{"compound": "chlorine adatom on silicon-precovered ruthenium (0001) (15.7 × 10¹⁴ Si atoms/cm²)", "system": "lateral cell area: 1.02 nm²", "method": "r2SCAN+rVV10//rev-vdW-DF2", "remark": "the same calculation in rev-vdW-DF2 missed its lab check on clean surfaces; the layer is metastable", "adsorption energy E_ads (negative = bound) [eV]": -3.25, "ΔE_ads relative to the clean surface (positive = weaker adsorption) [eV]": 0.95}
{"compound": "CH2CHCCH on (010)-oriented NiSi with a mixed Ni/Si terminating layer (crystal axes chosen so that b < a < c)", "method": "r2SCAN+rVV10//rev-vdW-DF2", "remark": "the same calculation in rev-vdW-DF2 missed its lab check on binding energies", "harmonic free energy of adsorption at 10 Pa and 200 °C [eV]": -2.40, "harmonic free energy of adsorption at 10 Pa and 300 °C [eV]": -2.09, "harmonic free energy of adsorption at 10 Pa and 400 °C [eV]": -1.78}
{"compound": "anatase TiO2", "space_group": "I41/amd", "system": "vacancy of Ti, charge 0, spin 1, about C1 symmetry, nucleus: O with 1 O at 1.21 Å, part of the defect and with the most spin", "method": "r2SCAN on HSE06 geometries", "remark": "the state is in doubt; in a test radical the isotropic part was over 25% off the all-electron value", "isotropic ¹⁷O hyperfine constant A_iso [MHz]": -56.8, "b(¹⁷O) in A∥ = a + 2b [MHz]": 47.3}
{"compound": "diamond (C)", "system": "single vacancy complexed with a H interstitial defect, charge 0, spin 3/2, about C3v symmetry, nucleus: C with 3 C at 1.49 Å, with the most spin, mean of 3 alike", "method": "DD-PBE0 on HSE06 geometries", "remark": "a state with opposed spins is lower; not HSE06's ground state", "¹³C Fermi contact term a [MHz]": 60.5, "axial component b of the carbon-13 hyperfine tensor (A∥ = a + 2b) [MHz]": 24.4, "integrated spin magnetization in the atom's Voronoi volume [electrons]": 0.641}
{"compound": "amorphous indium-gallium oxide (1:2 In:Ga)", "system": "metal with a share of the trapped electrons at an O vacancy holding one H (charge -1; with two electrons trapped on metals)", "method": "LAK ΔSCF on r2SCAN geometries", "remark": "not checked against measurements; a learned potential made the glass; without the cell's charged background, about 0.2 eV higher per unit of positive charge; some sites may ionize in a larger cell; most sites are probably less stable than at charge +1", "mean In 3d core-level binding-energy shift over 8 In sites (relative to the In mean in the defect-free film) [eV]": -0.49, "minimum In 3d core-level binding-energy shift over 8 In sites (relative to the In mean in the defect-free film) [eV]": -1.05, "In 3d chemical shift with respect to the average In 3d binding energy in the defect-free film, highest of 8 sites where that atom is indium [eV]": 0.08}
{"compound": "amorphous Al2O3 with 7.2 F atoms/nm²", "system": "surface Al atom (bonded to F and 4 O, and to C of the adsorbate; 1.8 Å below the adsorbate-free surface's top heavy atom) beside intact adsorbed CO, surface coverage 0.90 nm⁻²", "method": "r2SCAN ΔSCF on r2SCAN+rVV10 geometries", "remark": "its lab check passed, but had no case like this; one small patch, and a learned potential made the glass; the surface is metastable, as it has a lower form; its calibration, in a metal, may not carry over", "Al 2p3/2 XPS binding energy referred to the vacuum level of the surface before adsorption and calibrated to a single measured peak [eV]": 82.01}
{"compound": "one Li atom on a free-standing graphene membrane with a N-substituted one-ring nanopore (6 C atoms missing, 6 rim atoms replaced by N)", "system": "adatom at its binding site", "method": "r2SCAN+rVV10", "remark": "this method missed its lab check", "normal distance to the central plane of the 2D layer [angstrom]": 0.00}
{"compound": "HF* → F* + H* on Si-terminated tetragonal WSi2(112)", "method": "r2SCAN+rVV10//rev-vdW-DF2", "remark": "not checked against measurements", "surface reaction energy ΔE, each adsorbate in its own cell [eV]": -2.32}
{"compound": "NH on unpassivated CoSi2(111), Si-Co-Si trilayer-terminated", "system": "adsorbed as the whole molecule, 0.91 per square nanometre", "method": "rev-vdW-DF2", "remark": "a bond of the surface opens", "shortest N-Si bond length between adsorbate and surface [angstrom]": 1.97}
{"compound": "Cu (111), bare", "system": "tetraisopropoxohafnium adsorbed on a full inhibitor layer of butanethiol (bound by BuSH → C4H9S* + ½ H2; 6.1 per nm²), at a gas pressure of 10 Pa, in a 1.48 nm² simulation cell", "method": "transition-state theory on r2SCAN+rVV10", "remark": "not checked against measurements; with estimated vibrations", "log10 of the equilibrium fractional coverage by the intact molecule at 250 °C, ignoring reactions": -10.3}
{"compound": "polar orthorhombic Hf0.5Zr0.5O2 (space group 29) with cation-site Gd at 6.25% and compensating O vacancies on 1.56% of the O sublattice", "system": "(111) film, +3% epitaxial strain, one Hf15Zr15Gd2O63 SQS supercell", "method": "DFT-PBEsol", "remark": "not checked against measurements", "a lattice parameter [angstrom]": 5.318, "lattice constant b [angstrom]": 5.122, "lattice constant c [angstrom]": 5.131}
{"compound": "InGaZnO4 quenched into the amorphous state at 3 K ps⁻¹", "system": "Ga atom (bonded to 4 O; 2.67 Å from the defect) at an O vacancy (charge +2; the missing O was bonded to 1 In, 1 Ga and 2 Zn; nearest metals Zn at 2.2 Å, In at 2.5 Å, Ga at 2.7 Å, Zn at 3.0 Å and In at 3.5 Å)", "method": "DFT (r2SCAN)", "remark": "not checked against measurements; a learned potential made the glass; includes a lasting rearrangement of the glass; without the cell's charged background, about 0.2 eV higher per unit of positive charge; with the core hole its sign may differ", "initial-state gallium 1s core-electron binding energy minus its mean value in the film without defects [eV]": 0.33, "initial-state Ga 1s core-level binding energy shift relative to the same atom in the defect-free structure [eV]": 0.45}
{"compound": "amorphous InGaZnO_x (In/Ga/Zn molar ratio 3/2/1)", "system": "O atom (bonded to 2 In and 1 Zn; 3.65 Å from the defect) at interstitial H (charge -1; as a hydroxyl; nearest metals In at 2.6 Å, In at 2.7 Å, In at 2.9 Å, In at 2.9 Å and Ga at 3.2 Å)", "method": "LAK on r2SCAN geometries", "remark": "such values missed their lab check; a learned potential made the glass; it may ionize in a larger cell; metals trap two of the electrons, and in HSE06 such forms are almost never as stable as charge +1; the sign means little, as η is near 1", "¹⁷O C_Q [MHz]": -3.70}
{"compound": "Rh", "space_group": "No. 225", "system": "Al dissolved", "method": "RPBE on r2SCAN geometries", "remark": "the same calculation in r2SCAN missed its lab check on differences between solutes", "equilibrium activation enthalpy of vacancy-assisted diffusion, with its most stable site as the zero of energy [eV]": 3.22}
{"compound": "dissociative electron attachment to gas-phase TaCl5(OH2) yielding TaCl4(OH2)⁻ + Cl", "method": "ωB97M-V//ωB97X-D3(BJ)", "remark": "not checked against measurements", "thermodynamic threshold energy at 0 K [eV]": 1.80}
{"compound": "monoclinic HfO2", "space_group": "No. 14", "system": "substitutional F impurity at the O site, most stable geometry for each charge state", "method": "DD-r2SCAN", "remark": "the supercell may bias an open shell's anisotropy; not checked against measurements", "lowest principal elastic dipole moment at charge 0 (positive sign: defect expands the lattice) [eV]": 0.1, "middle principal value of the elastic dipole tensor Pij at q = 0 (positive = expands the crystal) [eV]": 1.1, "maximum eigenvalue of the elastic dipole tensor Pij for q = 0 (positive = expansive) [eV]": 5.9}
{"compound": "bond scission of adsorbed CH3NH2 that gives CH2NH2* and H* on molybdenum (321)", "method": "harmonic transition-state theory on rev-vdW-DF2", "remark": "this method missed its lab check on barriers", "lg(k_fwd/s⁻¹) at 200 °C": 7.0, "lg(k_fwd/s⁻¹) at 300 °C": 7.8, "lg(k_fwd/s⁻¹) at 400 °C": 8.4, "log10 of the reverse reaction rate per site in s⁻¹ at unit coverages and 300 °C": 1.1, "log10 of the reaction probability per incident gas molecule at 300 °C": 0.0}
{"compound": "amorphous indium-zinc oxide (1:3 In:Zn)", "system": "O atom (neighbours Zn at 1.92 Å (which has 3 O), Zn at 1.99 Å (4 O), Zn at 2.02 Å (4 O), In at 2.20 Å (6 O); 2.75 Å from the defect) at an O vacancy (charge +1; the missing O was bonded to 1 In and 3 Zn; nearest metals Zn at 1.6 Å, In at 2.1 Å, Zn at 2.1 Å, Zn at 2.5 Å and Zn at 3.1 Å)", "method": "HSE06 on r2SCAN geometries", "remark": "not checked against measurements; a learned potential made the glass; it may ionize in a larger cell; this form is never the stable one in HSE06", "A_iso(¹⁷O) [MHz]": -42.1, "smallest-magnitude principal component of the oxygen-17 hyperfine interaction [MHz]": -34.5, "¹⁷O hyperfine coupling Ayy (intermediate-magnitude principal value) [MHz]": -34.9, "principal ¹⁷O HFCC (largest in magnitude) [MHz]": -56.8}
{"compound": "Y,Si-codoped polar orthorhombic (Pca2_1) HfO2 with Y on 6.25% and Si on 3.12% of the cation sites and compensating vacancies on 1.56% of the O sites", "system": "fully relaxed, single Hf29Y2SiO63 SQS", "method": "r2SCAN+rVV10", "mean static dielectric constant at fixed strain": 21.5, "low-frequency dielectric constant along [100], the long axis, at constant strain": 18.7, "static relative permittivity εr along the b axis at constant strain": 22.8, "εcc(0) at fixed strain, c being the polar axis": 23.1}
{"compound": "α-cristobalite SiO2(101) slab terminated by 4.9 single Si–OH groups per nm² of surface", "system": "etch step (*O)2Si(OH)2 + HCOOH(g) → (*O)Si(OCHO)(OH)2 + *OH (HCOOH breaking the Si-O back bond; once the site has reacted with 1 H2O), 1.63 nm² slab model", "method": "transition-state theory on HSE06-D3(BJ)//r2SCAN+rVV10", "remark": "r2SCAN+rVV10 missed its lab check on barriers", "log base 10 of the number of barrier crossings per second per open site from the gas at 250 °C and 1 Torr": -6.5, "log base 10 of the number of barrier crossings per second per open site from the gas at 600 °C and 1 Torr": -3.7, "common logarithm of the rate coefficient in s⁻¹ for crossing the barrier from the adsorbed state at 25 °C": -12.7, "common logarithm of the rate coefficient in s⁻¹ for crossing the barrier from the adsorbed state at 250 °C": -2.1, "common logarithm of the rate coefficient in s⁻¹ for crossing the barrier from the adsorbed state at 600 °C": 3.6}
{"compound": "otherwise H-terminated 4H-SiC(0001) with bilayer steps", "system": "reaction SiH4(g) → SiH3* + H* (dissociative adsorption; SiH3 goes to the C atom and H to the Si atom) at an atom of a step's edge and the lower terrace's nearest (bare C and bare Si), lateral cell area of 2.62 nm²", "method": "r2SCAN+rVV10", "d(Si–C) at the TS (bond formed) [angstrom]": 3.15, "d(H–Si) at the TS (bond formed) [angstrom]": 2.35, "R(Si-H) in the transition-state geometry, bond broken [angstrom]": 1.52, "lower bound on the TS imaginary frequency [1/cm]": 141}
{"compound": "monoclinic ZrO2", "space_group": "P21/c", "system": "As on O's site, charge 0, spin 1/2, on the O site with 3 Zr at a mean 2.09 Å, about C1 symmetry, nucleus: Zr with 6 O at 2.07 to 2.29 Å and 1 As at 2.53 Å, 2.53 Å from the atom with the most spin", "method": "hybrid DFT (HSE06)", "remark": "this charge is never the stable one; the isotropic part lacks core polarization", "⁹¹Zr anisotropic hyperfine coupling constant b (A∥ = a + 2b) [MHz]": -8.61}
{"compound": "hydrogenated a-SiCN containing 39 atom % H (Si36N22C28H54 supercell)", "system": "reaction Si-H + CH3OH → Si-OCH3 + H2 of one molecule with one Si-H bond, one representative scissile bond of 1.49 Å, first coordination shells: 2 H and 2 C around the attacked Si, 1 Si around the leaving H", "method": "rev-vdW-DF2 on r2SCAN+rVV10 geometries", "remark": "barely checked against measurements; the glass is a bond-switching model; probably about 0.2 eV too low, to judge by coupled cluster on molecules", "relative TS energy ΔETS (w.r.t. the gas-phase reactant and guest-free glass) [eV]": 1.29, "activation energy Ea from the lowest-energy pre-reaction state at the bond [eV]": 1.79}
{"compound": "an adlayer of CoCp on Co/Si-terminated CoSi(100)", "system": "1.56 nm² cell", "method": "optB88-vdW//rev-vdW-DF2", "remark": "not checked against measurements; a forced packing, past saturation", "integral formation energy per adsorbate at 5.1 nm⁻², Co(s)/CH4(g)/H2(g) references [eV]": 5.86}